First-principles data

According to r2SCAN+rVV10, the etch step (*Ge)GeH2F + HF(g) → *GeH + GeH2F2(g) (HF breaking the last Ge-Ge back bond) on Ge(111), with one H on each top Ge atom (1.25 nm² cell) has a product Ge-H bond length (new bond) of 1.54 Å.